{"formula": "Sr3Ge2O7", "sg": "I4/mmm, #139", "xc": "r²SCAN", "highest LO frequency of the IR-active modes [cm-1]": 715}